With HSE12s, we obtain for a (001) slab of CuNaF3 (Pnma) (10.7-Å-thick slab) an ionization potential (IP) of 8.77 eV.

Calculations on a neutral Ni-on-Fe antisite in Fe3PtNi4 (R-3m) (32-atom cell) with HSE06 (remark: doubtful: the cells may be in different spin or electronic states, so their differences needn't come from the stated change) yield a DOS within ~0.4 eV of E_F of 0.233 states/eV per atom, a spin polarization P close to the Fermi level of -25.14 %, a total spin moment m_s of the cell of 51.37 Bohr magnetons and a largest single-site spin moment (m_max) of 3.380 Bohr magnetons.

With OFR2, we obtain for rhodium incorporated on the silicon sublattice (Rh_{Si}) in TaSi2 (P3112) (substitution level 1/18) (remark: doubtful: it includes the strain energy of another functional's geometry) a substitutional energy of 0.88 eV.

With r2SCAN+rVV10, we obtain for HfSnBr6 (C2/m) a unit cell dimension a of 6.957 Å, a b lattice parameter of 11.42 Å, a cell length c of 6.843 Å, a mass density of 4.959 g/cm³, an avg. NN distance r_NN of 2.646 Å and an average distance d_avg from Sn to the 6 nearest atoms of 2.946 Å.

With PBEsol, we obtain for Y substituting for W in D019 WCo3 (P63/mmc) (1 in 6) a DOS within ~0.4 eV of E_F of 0.967 states/eV per atom and a largest single-site spin moment (m_max) of 0.000 Bohr magnetons.

Calculations on magnesium incorporated on the zinc sublattice (Mg_{Zn}) (site 1 of 2) in Zn2HgS3 (R3m) (substitution level 1/8) with HSE06 yield a calculated widest band gap in the vicinity of the Fermi level of 1.831 eV and a calculated energy separation between the highest filled and lowest empty states of 1.831 eV.

With r2SCAN, we obtain for Ir3CoAg4Te8 (R-3m) a mass density of 8.003 g/cm³, an avg. NN distance r_NN of 2.627 Å, a unit cell dimension a of 7.929 Å, a cell length c of 23.87 Å, an average distance d_avg from Ir to the 6 nearest atoms of 2.656 Å and an average distance d_avg from Co to the 6 nearest atoms of 2.592 Å.

Calculations on silicon incorporated on the aluminum sublattice (Si_{Al}) in AlZn2Ag4 (Cmmm) (substitution level 1/4) with HSE12s (remark: doubtful) yield a DOS within ~0.4 eV of E_F of 0.234 states/eV per atom.

Calculations on a (100) slab of Cu2AuMg (I4/mmm) (7.7-Å-thick slab) with PBEsol yield a surface formation energy of 1.34 J/m^2.

With r2SCAN, we obtain for a (11-20) slab of AgPt2B (R3m) (4.5-Å-thick slab) a surface formation energy of 1.38 J/m^2.

With MACE-MPA-0 (machine-learned potential), we obtain for neutral interstitial hydrogen (H_{i}) in MoNbV2Te8 (Pmm2) (24-atom supercell, referenced to the pure elements) (remark: doubtful: it includes the strain energy of another functional's geometry) a defect formation enthalpy ΔH_f of -0.12 eV.

Calculations on Cu6Au8Ag (R-3) with PBEsol yield a mass density of 14.29 g/cm³, an avg. NN distance r_NN of 2.563 Å, a unit cell dimension a of 7.304 Å, a cell length c of 15.58 Å, an average distance d_avg from Au to the 6 nearest atoms of 2.636 Å and an average distance d_avg from Ag to the 6 nearest atoms of 2.587 Å.

Calculations on SnTi5 (Cmmm) with PET-OMat-S (machine-learned potential) yield a formation energy from the elements of -0.20 eV per atom.

With r2SCAN, we obtain for Te substituting for Br (6-fold site) in RbLiBr2 (P4/nmm) (1 in 16) (remark: doubtful: the cell's symmetry or starting geometry may have kept it from a lower structure) a substitutional energy of 3.33 eV.

Calculations on the (101) surface of SrRuGa (P4/nmm) (3.8 Å film) with HSEsol (remark: doubtful: it includes the strain energy of another functional's geometry) yield a surface formation energy of 1.19 J/m^2.

With PET-OMAD-S (machine-learned potential), we obtain for Al5PAsSb3 (Imm2) a volume of 25.9 Å^3/atom.